Computed values

| compound | space group | case | method | remark | result |
|---|---|---|---|---|---|
| HfC (hafnium carbide) | Fm3̄m | Ca diffusion via vacancies, on the Hf sublattice, in a pair with one Hf vacancy | r²SCAN | - | Bader charge of Ca (at the transition state) 1.30 e; magnetic moment of Ca (at the transition state) 0.08 μB; relaxation volume (at the transition state) 11.4 Å³; shortest Ca-C distance (at the transition state) 2.40 Å |
| fluorinated monoclinic HfO2(-111), with 18.3 F per nm² | - | ligand transfer F* + HBr → Br* + HF, which hands Br to a top Hf atom (originally bonded to 5 F and 3 O), 1.31 nm² cell | HSE06-D3(BJ)//r2SCAN+rVV10 | not checked against measurements; a surface atom is also pulled from its site; other bonds change too; the product has a lower form; the starting site has a lower form; the surface is metastable, as it has a lower form | reaction energy (from the separated reactants to the separated products) 0.64 eV; desorption energy of the gaseous product 0.85 eV |
| a-InZnO (In:Zn = 1:2) | - | O atom (bonded to 1 In and 3 Zn; 2.91 Å from the defect) at an O vacancy holding one H (charge +1; as H on metal; the missing O was bonded to 3 In and 2 Zn; nearest metals Zn at 1.9 Å, In at 2.1 Å, In at 2.5 Å, In at 2.7 Å and Zn at 2.7 Å) | r²SCAN | not checked against measurements; a learned potential made the glass; without the cell's charged background, about 0.2 eV higher per unit of positive charge; with the core hole its sign may differ | initial-state O 1s binding-energy shift (relative to its element's mean in the defect-free film) 0.00 eV; initial-state O 1s binding-energy shift (relative to the same atom without the defect) -0.07 eV |
| the reaction Al(C2H5)2(EtCp)* → Al(C2H5)(EtCp)* + C2H5* on Al/Ir-terminated IrAl(110) | - | - | harmonic transition-state theory on optB88-vdW//rev-vdW-DF2 | the same calculation in rev-vdW-DF2 missed its lab check on barriers; an adsorbate's ring lies on the surface, and has nearly left its metal | log10 of the forward rate constant in s⁻¹ (200 °C) 7.8; log10 of the forward rate constant in s⁻¹ (300 °C) 8.8; log10 of the forward rate constant in s⁻¹ (400 °C) 9.5; log10 of the backward rate constant in s⁻¹ (300 °C, per site at unit coverages) 5.8 |
| aqueous conversion of [Sn(NH2OH)2(H2O)2]²⁺ (distorted seesaw, singlet, ligand bound by 2 O on N, protonated at amine N ×2) to [Sn(NH2OH)2(H2O)3]²⁺ (square pyramidal, singlet, ligand bound by 2 O on N, protonated at amine N ×2) | - | balanced by liquid water; ligand, in any protonation state: hydroxylamine | ωB97M-V/SMD//B3LYP-D4 with no outer waters | not checked against measurements | standard Gibbs energy change at 25 °C 4.3 kJ/mol |
| a-HfO₂ between two W(110) contacts (6.2 extra O/nm²) | - | interstitial O (1.3 Å outside the electrode's outer plane; nearest its centre are O at 0.0 Å, W at 2.0 Å and W at 2.1 Å) in a stack | PBEsol on r2SCAN geometries | atoms' shifts narrowly missed their lab check; one small model of the interface; the stack has a lower, rebuilt form; includes a wider rearrangement of the stack | initial-state O 1s binding-energy shift caused by the defect (one atom 2.9 Å from the defect's centre) 0.01 eV; initial-state O 1s binding-energy shift caused by the defect (one atom 3.0 Å from the defect's centre, the lower in value of 2 sorts there) -0.12 eV; initial-state O 1s binding-energy shift caused by the defect (one atom 3.0 Å from the defect's centre, the higher in value of 2 sorts there) 0.00 eV; initial-state O 1s binding-energy shift caused by the defect (one atom 3.1 Å from the defect's centre) -0.42 eV; initial-state W 4f binding-energy shift caused by the defect (one atom 3.2 Å from the defect's centre) -0.24 eV; initial-state O 1s binding-energy shift caused by the defect (one atom 3.5 Å from the defect's centre) 0.11 eV |
| In at the Σ3 (110) twist grain boundary in bcc Mo | - | substituting on the most open Mo site, one solute atom per 0.84 nm² | r²SCAN | this method missed its lab check | segregation energy from a substitutional site in bulk Mo (negative if bound) -0.05 eV |
| bare AlN(10-10) | - | ordered monolayer of the thiol C6H5F9S (R-SH → RS* + H*, R = 1H,1H,2H,2H-perfluorohexyl, H* on a surface anion), 2.59 molecules per nm², 2 per cell | optB88-vdW on rev-vdW-DF2 geometries | this kind of calculation missed its lab check; such changes were mostly too negative | change in work function on coating (the step in the vacuum level, with no band bending) 0.12 eV |
| rupture of the Si–N linkage upon OH⁻ attack on SiF₃–NHSi(NH₂)₃ (a molecular model of silicon nitride) in aqueous media | - | 3 added explicit waters, c(etchant) = 1 mol/L, along the associative path | r2SCAN-D4/SMD//B3LYP-D4 | this method missed its lab check; ωB97M-V's Si-N barriers are far below those from measured etch rates | Gibbs energy barrier at 25 °C (largest rise from the reactants or any minimum reached first) 49.0 kJ/mol; log10 of the Eyring rate per bond in s⁻¹ (25 °C, 1 mol/L of etchant) 4.2 |
| an antiparallel bilayer of MgBr2 on GaSe with its upper layer shifted 5/6 of the cell's long diagonal from AbbA AcB stacking | - | sites lettered from the bottom, anions in capitals, strained to a common lattice, AbbA BaC is at 1/3 | r2SCAN+rVV10 | not checked against measurements | energy relative to AbbA BaC stacking 34.96 meV per unit cell; interlayer spacing between the facing atomic planes 3.682 Å; electrostatic potential step (vacuum above minus below) 59.4 mV |
| the reaction SiH2I2* → SiH2I* + I* on Si-terminated tetragonal WSi2(112) precovered with 4.8 CH3 per nm² | - | 1.24 nm² cell | r2SCAN+rVV10//rev-vdW-DF2 | the same calculation in rev-vdW-DF2 missed its lab check on clean surfaces' barriers; the barrier may be too high, as the path starts above the reactants' lowest state; the surface itself rearranges; the layer rearranges into a higher form than its reference, and a lower one may exist | activation barrier from the adsorbed reactant 1.43 eV; energy of the transition state relative to the gas-phase reactant 1.07 eV |
| α-cristobalite SiO2(101) with 4.9 single silanols per nm² | - | reaction O-V(NEtMe)3* → O-V(NEtMe)(NMeCHMe)* + HNEtMe (hydrogen transfer between ligands; following O-H* + V(NEtMe)4 → O-V(NEtMe)3* + HNEtMe; the grafted V is bonded to one O of the surface), 1.63 nm² cell | ωB97M-V//r2SCAN+rVV10 | not checked against measurements | activation barrier 1.80 eV; reverse barrier (from the adsorbed products) 1.18 eV; overall barrier (largest rise from any state to a later one, desorption included) 1.80 eV |